DFT results

GGA-PBEsol run on AlGaSc₂O₆ (P6̄m2), -2.4% (112̄0) biaxial strain (remark: doubtful) finished: energy relative to the unstrained cell = 12.20 meV/atom
rigid-ion Morse (force field) run on SnGeO4 (Cmmm), +0.5% uniaxial strain along [100] finished: energy relative to the unstrained cell = 0.308 meV/atom, uniaxial stress, positive in tension = 1.855 GPa
GFN1-xTB (tight binding) run on PtS (P4₂/mmc), +1.5% (100) biaxial strain finished: energy relative to the unstrained cell = 3.563 meV/atom, mean in-plane stress, positive in tension = 2.007 GPa
GGA-PBEsol run on WZ AlAs, [112̄0] axis strained by -3.6%, remaining dimensions unchanged finished: energy relative to the unstrained cell = 12.72 meV/atom, uniaxial stress, positive in tension = -5.001 GPa
PET-MAD-S 1.6 (machine-learned potential) run on Ni₂Ge (P6₃/mmc), +2% (0001) biaxial strain finished: energy relative to the unstrained cell = 11.89 meV/atom, mean in-plane stress, positive in tension = 8.013 GPa
GGA-PBEsol run on α-KHF₂ (I4/mcm), uniaxially strained by +1.5% along [110] finished: energy relative to the unstrained cell = 0.282 meV/atom, uniaxial stress, positive in tension = 0.810 GPa
GGA-PBE run on zinc-blende ZnS (F-43m), +1% uniaxial strain along [110], other dimensions held finished: energy relative to the unstrained cell = 0.619 meV/atom, uniaxial stress, positive in tension = 1.194 GPa
r²SCAN run on Ga₂TeSe, isolated sheet, uniaxial strain εyy = -1%, y in-plane and ⊥ shortest lattice vector finished: energy relative to the unstrained cell = 0.799 meV/atom, uniaxial stress, positive in tension = -0.674 N/m
r2SCAN+SOC run on ZrTiGe (Cmcm), -2.4% (001) biaxial strain (remark: doubtful: it includes the strain energy of another functional's geometry) finished: energy relative to the unstrained cell = 32.22 meV/atom
GGA-PBE run on GeS, isolated sheet, uniaxial strain εxx = +1.5%, x ∥ shortest lattice vector finished: energy relative to the unstrained cell = 0.468 meV/atom, uniaxial stress, positive in tension = 0.229 N/m
PET-OMat-S (machine-learned potential) run on TiN, uniaxially strained by +2% along [001] finished: energy relative to the unstrained cell = 4.967 meV/atom, uniaxial stress, positive in tension = 8.040 GPa
PET-OMat-S (machine-learned potential) run on Ru₉Mo (P6̄m2), -1.5% (0001) biaxial strain finished: energy relative to the unstrained cell = 12.23 meV/atom, mean in-plane stress, positive in tension = -9.660 GPa